PBEsol ΔSCF on r²SCAN+rVV10 geometries gives a C atom (in CH3; bonded to 3 H, and to 3 Mo of the surface) of the adsorbed product of the step GaMe3 → GaMe2* + Me* on clean Mo(110) surface (0.89 nm⁻² coverage) (remark: its lab check passed, but had no case like this; the product may have lower forms) a core-level C 1s binding energy (from the Fermi level, calibrated to one measured line) of 284.31 eV.

RPBE ΔSCF on r²SCAN+rVV10 geometries predicts that a C atom (bonded to 2 H, O and C; one of 4 alike) of intact adsorbed Si(OEt)4 on clean Ru(0001) surface (0.99 nm⁻² coverage) (remark: its lab check passed, but had no case like this; the hole is probably overscreened in this small cell) has a core-level C 1s binding energy (from the Fermi level, calibrated to one measured line) of 286.73 eV.

HSE06 ΔSCF on r²SCAN+rVV10 geometries gives a C atom (in C6H18HfN3; bonded to 3 H and N; one of 6 alike) of the adsorbed product of the step O-H* + HfCp(NMe2)3 → O-Hf(NMe2)3* + CpH on monoclinic HfO₂(-111) hydroxylated to 2.3 bridged and 2.3 terminal OH groups/nm² (0.76 nm⁻² coverage) (remark: its lab check passed, but had no case like this; the product may have lower forms) a core-level C 1s binding energy (from the vacuum level of the adsorbate-free surface, calibrated to one measured line) of 290.77 eV.

HSE06 ΔSCF on r²SCAN+rVV10 geometries predicts that a C atom (in C9H23HfN2O; bonded to 3 H and N; 3.9 Å above the adsorbate-free surface's top heavy atom) of the adsorbed product of the step O-Hf(NEtMe)3* + iPrOH → O-Hf(NEtMe)2(OiPr)* + HNEtMe (earlier: Hf(NEtMe)4 binds at O-H and loses NEtMe as HNEtMe) on α-cristobalite SiO₂(101) slab with single (Q3) silanols at a coverage of 4.9 nm⁻² (0.61 nm⁻² coverage) (remark: its lab check passed, but had no case like this; the product may have lower forms) has a core-level C 1s binding energy (from the vacuum level of the adsorbate-free surface, calibrated to one measured line) of 290.63 eV.

PBEsol ΔSCF on r²SCAN+rVV10 geometries predicts that a C atom (bonded to 3 H and O; one of 4 alike) of intact adsorbed Hf(OMe)4 on β-Si3N4(0001) with 6.0 NH2 and 6.0 NH per nm² (coverage 0.67 per nm²) (remark: its lab check passed, but had no case like this) has a core-level C 1s binding energy (from the vacuum level of the adsorbate-free surface, calibrated to one measured line) of 290.35 eV.

PBEsol ΔSCF on r²SCAN+rVV10 geometries gives a C atom (bonded to 3 F and C) of intact adsorbed CF3COOH on bare (0001) surface of α-Al₂O₃ (0.73 nm⁻² coverage) (remark: its lab check passed, but had no case like this; at best metastable, as a reacted form is lower; a bond of the surface opens; less sure, as electrons probably drifted into a level that the hole pulls down) a core-level C 1s binding energy (from the vacuum level of the adsorbate-free surface, calibrated to one measured line) of 297.31 eV.

PBEsol ΔSCF on r²SCAN+rVV10 geometries gives a C atom (in C5HF6O2; bonded to H and 2 C) of reacted hexafluoroacetylacetone (enol) (split into C5HF6O2 (on Ga) and H (on O)) on a-InGaZnO₄ functionalized with OH at 6.9 groups/nm² (0.86 nm⁻² coverage) (remark: its lab check passed, but had no case like this; one small patch, and a learned potential made the glass; the surface is metastable, as it has a lower form; other products may be lower; less sure, as electrons probably drifted into a level that the hole pulls down) a core-level C 1s binding energy (from the vacuum level of the adsorbate-free surface, calibrated to one measured line) of 290.04 eV.

r²SCAN ΔSCF on r²SCAN+rVV10 geometries predicts that a C atom (bonded to H and 2 C; one of 4 alike) of intact adsorbed benzotriazole on clean Cu(111) surface (1.14 nm⁻² coverage) (remark: its lab check passed, but had no case like this) has a core-level C 1s binding energy (from the Fermi level, calibrated to one measured line) of 284.51 eV.

r²SCAN ΔSCF on HSE06 geometries gives the mean line of the regular C atoms inside the 4H-SiC in a stack of nitrided SiO₂ on the 4H-SiC{0001} faces (remark: one small model of the interface) a core-level C 1s binding energy (from the valence band maximum of 4H-SiC, calibrated to one measured line) of 281.80 eV.

PBEsol ΔSCF on r²SCAN+rVV10 geometries gives a C atom (bonded to 3 H and C; one of 2 alike) of gaseous 2-butyne (free molecule) a core-level C 1s binding energy (from the vacuum level, calibrated to one measured line) of 291.39 eV and a core-level C 1s binding-energy shift (relative to C bonded to 4 H in gaseous CH4) of 0.55 eV.

PBEsol ΔSCF on r²SCAN+rVV10 geometries predicts that a C atom (bonded to 3 H and C; one of 2 alike) of gaseous diethyl sulfide (Et2S) (isolated molecule) has a core-level C 1s binding energy (from the vacuum level, calibrated to one measured line) of 290.70 eV and a core-level C 1s binding-energy shift (relative to C bonded to 4 H in gaseous CH4) of -0.14 eV.

r²SCAN ΔSCF on r²SCAN+rVV10 geometries predicts that a C atom (bonded to F, and to O and Ir of the surface) of intact adsorbed CF on 0.25 ML O(fcc)/Ir(111)-(2×2) (0.98 nm⁻² coverage) (remark: its lab check passed, but had no case like this; at best metastable, as a reacted form is lower; a bond of the surface opens) has a core-level C 1s binding energy (from the Fermi level, calibrated to one measured line) of 287.19 eV.

PBEsol ΔSCF on r²SCAN+rVV10 geometries gives a C atom (bonded to 3 H and C; one of 2 alike) of intact adsorbed iPrOH on hydroxylated monoclinic ZrO2(-111), with 4.5 bridging OH per nm² (coverage 0.75 per nm²) (remark: its lab check passed, but had no case like this; a bond of the surface opens) a core-level C 1s binding energy (from the vacuum level of the adsorbate-free surface, calibrated to one measured line) of 289.82 eV.

PBEsol ΔSCF on r²SCAN+rVV10 geometries predicts that a C atom (in C4H4S; bonded to H and 2 C, and to Co of the surface; C-C 1.43 to 1.45 Å, C-surface Co 2.30 Å) of reacted thiophene (rearranged) on clean Co(0001) surface (1.19 nm⁻² coverage) (remark: its lab check passed, but had no case like this; other products may be lower) has a core-level C 1s binding energy (from the Fermi level, calibrated to one measured line) of 284.65 eV.

r²SCAN ΔSCF on r²SCAN+rVV10 geometries gives a C atom (in C5MoO5; bonded to O and Mo; one of 5 alike) of reacted Mo(CO)6 (split into C5MoO5 (on Co and Si) and CO (on Co)) on pristine CoSi₂(111) terminated by a complete Si–Co–Si triple layer (0.91 nm⁻² coverage) (remark: its lab check passed, but had no case like this; other products may be lower) a core-level C 1s binding energy (from the Fermi level, calibrated to one measured line) of 286.03 eV.

PBEsol ΔSCF on r²SCAN+rVV10 geometries gives a C atom (in C5H5Ru; bonded to H, 2 C and Ru; one of 5 alike) of the adsorbed product of the step RuCp2 → Ru(C5H5)* + C5H5* on clean (100) surface of TiN (0.86 nm⁻² coverage) (remark: its lab check passed, but had no case like this; the product may have lower forms) a core-level C 1s binding energy (from the Fermi level, calibrated to one measured line) of 284.82 eV.

r²SCAN ΔSCF on r²SCAN+rVV10 geometries predicts that a C atom (bonded to O and N; one of 4 alike) of gaseous tetrakis(isocyanato)silane (Si(NCO)4) (isolated molecule) has a core-level C 1s binding energy (from the vacuum level, calibrated to one measured line) of 295.65 eV, a core-level C 1s binding-energy shift (relative to C bonded to 4 H in gaseous CH4) of 4.81 eV, an initial-state part of the C 1s shift (relative to C bonded to 4 H in gaseous CH4) of 5.09 eV and a final-state (screening) part of the C 1s shift (relative to C bonded to 4 H in gaseous CH4) of -0.28 eV.

r²SCAN ΔSCF on r²SCAN+rVV10 geometries predicts that a C atom (bonded to 3 H and C; one of 3 alike) of gaseous tert-butylhydrazine (tBuNHNH2) (free molecule) has a core-level C 1s binding energy (from the vacuum level, calibrated to one measured line) of 290.21 eV, a core-level C 1s binding-energy shift (relative to C bonded to 4 H in gaseous CH4) of -0.63 eV, an initial-state part of the C 1s shift (relative to C bonded to 4 H in gaseous CH4) of 0.10 eV and a final-state (screening) part of the C 1s shift (relative to C bonded to 4 H in gaseous CH4) of -0.73 eV.

PBEsol ΔSCF on r²SCAN+rVV10 geometries predicts that a C atom (bonded to 3 H and C; one of 2 alike) of gaseous bis(ethylcyclopentadienyl)magnesium (Mg(EtCp)2) (free molecule) (remark: its lab check passed, but lacked some of these elements) has a core-level C 1s binding energy (from the vacuum level, calibrated to one measured line) of 290.29 eV and a core-level C 1s binding-energy shift (relative to C bonded to 4 H in gaseous CH4) of -0.55 eV.

r²SCAN ΔSCF on r²SCAN+rVV10 geometries gives a C atom (bonded to H and 2 C, and to Ni of the surface) of intact adsorbed hexafluoroacetylacetone (enol) on clean (110) surface of NiAl (1.08 nm⁻² coverage) (remark: its lab check passed, but had no case like this) a core-level C 1s binding energy (from the Fermi level, calibrated to one measured line) of 284.56 eV.

PBEsol ΔSCF on r²SCAN+rVV10 geometries predicts that a C atom (in C5H5; bonded to H and 2 C, and to Rh of the surface; one of 5 alike) of reacted MgCp2 (split into C5H5Mg (on Rh) and C5H5 (on Rh)) on clean Rh(111) surface (1.01 nm⁻² coverage) (remark: its lab check passed, but had no case like this; other products may be lower) has a core-level C 1s binding energy (from the Fermi level, calibrated to one measured line) of 284.18 eV.

r²SCAN ΔSCF on r²SCAN+rVV10 geometries gives a C atom (bonded to 3 H and Ga; one of 3 alike) of intact adsorbed GaMe3 on Si(100)-(2×1) slab with one OH at the same end of every dimer in a row and one H at the opposite end (0.85 nm⁻² coverage) (remark: its lab check passed, but had no case like this) a core-level C 1s binding energy (from the vacuum level of the adsorbate-free surface, calibrated to one measured line) of 287.61 eV.

r²SCAN ΔSCF on r²SCAN+rVV10 geometries predicts that a C atom (in C4H11NSi; bonded to 3 H and C; C-C 1.52 Å) of reacted SiH3(NEt2) (split into C4H11NSi (on Al and Ru) and 2 × H (on Ru)) on clean (110) surface of RuAl (1.00 nm⁻² coverage) (remark: its lab check passed, but had no case like this; other products may be lower; the hole is probably overscreened in this small cell; a charge-transfer final state, so the main line may lie higher) has a core-level C 1s binding energy (from the Fermi level, calibrated to one measured line) of 285.29 eV.

r²SCAN ΔSCF on r²SCAN+rVV10 geometries predicts that a C atom (bonded to 2 C and N) of intact adsorbed aniline on clean C54-TiSi₂(001) (0.64 nm⁻² coverage) (remark: its lab check passed, but had no case like this; the thin slab distorts; the surface is metastable, as it has a lower form; a bond of the surface opens) has a core-level C 1s binding energy (from the Fermi level, calibrated to one measured line) of 285.99 eV.